Simulation summary

[r²SCAN] Mg₃Au (P6₃cm), Cu on the Au site, 1 in 6: unit cell dimension a = 8.018 Å, unit-cell parameter c = 8.505 Å, average nearest-neighbor distance at the 11-coordinate dopant site = 2.903 Å, relative change in volume per atom = -0.768 %
[r²SCAN] TiGeO4 (Pmmm): unit cell dimension a = 2.902 Å, b lattice parameter = 6.392 Å, unit-cell parameter c = 6.396 Å
[r²SCAN] Sr2Au4AgZn3 (C222), Co substituting for Zn (5-fold site), 1 in 9: unit cell dimension a = 6.425 Å, b lattice parameter = 6.512 Å, unit-cell parameter c = 10.37 Å, average nearest-neighbor distance at the 5-coordinate dopant site = 2.569 Å, relative change in volume per atom = -0.551 %
[r²SCAN] NaF3 (R-3m), Cl substituting for F (4-fold site), 1 in 24: unit cell dimension a = 3.659 Å, unit-cell parameter c = 16.08 Å, average distance from the dopant site to its nearest neighbor = 1.662 Å, relative change in volume per atom = 4.350 %
[r²SCAN] HfSe (I41md), Ti substituting for Hf, 1 in 18: unit cell dimension a = 3.544 Å, unit-cell parameter c = 12.26 Å, average nearest-neighbor distance at the 6-coordinate dopant site = 2.670 Å, relative change in volume per atom = -0.542 %
[r2SCAN+D3(BJ)] BiS2 (C2/m), Pb substituting for Bi (site 1 of 2), 1 in 12: unit cell dimension a = 15.74 Å, b lattice parameter = 4.026 Å, unit-cell parameter c = 11.39 Å, average nearest-neighbor distance at the 5-coordinate dopant site = 2.911 Å, relative change in volume per atom = -0.195 %
[r²SCAN] TlCdAsBr₆ (P312): unit cell dimension a = 7.021 Å, unit-cell parameter c = 7.267 Å, ρ_calc = 4.663 g/cm^3, avg. NN distance rNN = 2.754 Å, smallest interatomic separation = 2.671 Å
[GGA-PBEsol] ZrTiZnSi (F222) (remark: doubtful: the k-mesh, or the interpolation on it, may be too coarse): unit cell dimension a = 5.738 Å, b lattice parameter = 5.745 Å